Simulation summary

Q: What does DFT (r2SCAN) give for Ag4CdSi2S7 (Cc)?
A: The mean Bader charge on silver atoms is 0.45 e, the mean Bader charge on cadmium atoms is 0.97 e, the mean Bader charge on silicon atoms is 2.66 e and the mean Bader charge on sulfur atoms is -1.16 e.

Task: estimate the DFT (r2SCAN) result for Er4RhIn (F-43m).
Answer: mean Bader charge on erbium atoms 1.02 e, mean Bader charge on rhodium atoms -2.51 e and mean Bader charge on indium atoms -1.55 e

Task: estimate the DFT (r2SCAN) result for YPdCu intermetallic (C2/m).
Answer: mean Bader charge on yttrium atoms 1.72 e, mean Bader charge on palladium atoms -1.18 e and mean Bader charge on copper atoms -0.54 e

Task: estimate the DFT (r2SCAN) result for CaY2S4 (calcium yttrium sulfide) (Pnma).
Answer: mean Bader charge on calcium atoms 1.57 e, mean Bader charge on yttrium atoms 2.04 e and mean Bader charge on sulfur atoms -1.41 e

Q: What does r²SCAN+rVV10 give for NiV2Te5 (Cmcm)?
A: The mean Bader charge on nickel atoms is -0.10 e, the mean Bader charge on vanadium atoms is 1.14 e and the mean Bader charge on tellurium atoms is -0.44 e.

Q: What does r²SCAN+rVV10 give for C12H8Br2CuN4Se2 (P-1)?
A: The mean Bader charge on copper atoms is 0.96 e, the mean Bader charge on carbon atoms is 0.17 e, the mean Bader charge on nitrogen atoms is -1.20 e, the mean Bader charge on hydrogen atoms is 0.08 e, the mean Bader charge on selenium atoms is 1.13 e and the mean Bader charge on bromine atoms is -0.56 e.

Task: estimate the DFT (r2SCAN) result for Ce2Ni3Si5 (cerium nickel silicide) (Ibam).
Answer: mean Bader charge on cerium atoms 1.46 e, mean Bader charge on nickel atoms -0.68 e and mean Bader charge on silicon atoms -0.18 e

Q: What does r²SCAN+rVV10 give for CaZn3Sb3 (calcium zinc antimonide) (P63/m)?
A: The mean Bader charge on calcium atoms is 1.45 e, the mean Bader charge on zinc atoms is 0.20 e and the mean Bader charge on antimony atoms is -0.69 e.